r²SCAN gives SrAl₂O₄ (strontium aluminate) (P2₁) (at 300 K) a lattice thermal conductivity (a) of 2.8 W/(m K), a lattice thermal conductivity (b) of 2.5 W/(m K) and a lattice thermal conductivity (c) of 2.8 W/(m K).

HSE06+SOC gives holes in Ca2Si5N8 (Cc) a Seebeck coefficient at 600 K (doping 1e+18 per cm³) of 750 μV/K, a Seebeck coefficient at 600 K (doping 1e+19 per cm³) of 551 μV/K, a Seebeck coefficient at 600 K (doping 1e+20 per cm³) of 353 μV/K and a Seebeck coefficient at 600 K (doping 1e+21 per cm³) of 154 μV/K.

r2SCAN+SOC gives TaON (tantalum oxynitride) (I4₁md) a undoped Seebeck coefficient (900 K) of -275 μV/K.

r²SCAN predicts that BaGaSnH (P3m1) (at 600 K) has a frequency below which heat is carried (50%) of 60 cm-1 and a frequency below which heat is carried (90%) of 94 cm-1.

r²SCAN predicts that MgZnS2 (P-4m2) has an electron Frohlich coupling of 0.719, an electron polaron binding of 34 meV, an electron polaron mass of 0.27 m_e, a hole Frohlich coupling of 1.58, a hole polaron binding of 75 meV and a hole polaron mass of 1.7 m_e.

r²SCAN gives anorthite (CAS2) (P-1) (remark: without LO-TO splitting) a highest zone-center phonon frequency of 1162 cm⁻¹.

r²SCAN predicts that Mo₄ErNa₅O₁₆ (I4₁/a) has a highest polar longitudinal frequency of 950 cm-1.

r2SCAN and r2SCAN+rVV10 gives LaSbS3 (P21/c) an electronic permittivity of 7.05, an ionic permittivity of 9.58, a refractive index of 2.66, a birefringence of 0.116, a reflectance below the gap of 0.205 and an electronic polarisability of 20.5 Å³ per formula unit.

r2SCAN+U gives BiNiSbO6 (P42nm) (at 600 K) a lattice thermal conductivity (a) of 6.7 W/(m K), a lattice thermal conductivity (b) of 6.7 W/(m K) and a lattice thermal conductivity (c) of 7.3 W/(m K).

HSE06+SOC gives hole-type charge carriers in CaAl₂O₇B₂ (R-3c) (remark: The holes are so heavy that they may hop rather than move in bands, which the calculation assumes) a Seebeck coefficient at 600 K (doping 1e+18 per cm³) of 845 μV/K, a Seebeck coefficient at 600 K (doping 1e+19 per cm³) of 646 μV/K, a Seebeck coefficient at 600 K (doping 1e+20 per cm³) of 448 μV/K and a Seebeck coefficient at 600 K (doping 1e+21 per cm³) of 249 μV/K.

r2SCAN+U and HSE06 gives GeV₂O₄F₂ (Pnma) a highest polar longitudinal frequency of 854 cm-1.

r2SCAN+rVV10 gives CuBiBaSe₃ (P2₁/m) a rms displacement at 298 K (Cu, a) of 0.150 Å, a rms displacement at 298 K (Cu, b) of 0.152 Å, a rms displacement at 298 K (Cu, c) of 0.135 Å, a rms displacement at 298 K (Se, a) of 0.112 Å, a rms displacement at 298 K (Se, b) of 0.098 Å and a rms displacement at 298 K (Se, c) of 0.107 Å.

r²SCAN gives rock-salt thorium monocarbide (Fm-3m) a superconducting temperature at other mu star (0.10) of 8.1 K and a superconducting temperature at other mu star (0.16) of 4.1 K.

HSE06+SOC gives hole-type charge carriers in MgCa₂As₂ (Cmc2₁) a Seebeck coefficient at 300 K (doping 1e+18 per cm³) of 464 μV/K, a Seebeck coefficient at 300 K (doping 1e+19 per cm³) of 273 μV/K, a Seebeck coefficient at 300 K (doping 1e+20 per cm³) of 124 μV/K and a Seebeck coefficient at 300 K (doping 1e+21 per cm³) of 43 μV/K.

r2SCAN+rVV10 predicts that Ba3Sb2 (P-3m1) (at 600 K) has a frequency below which heat is carried (50%) of 29 cm-1 and a frequency below which heat is carried (90%) of 80 cm-1.

r2SCAN+U and HSE06 predicts that CsNiF3 (R-3m) has a static dielectric constant of 6.0.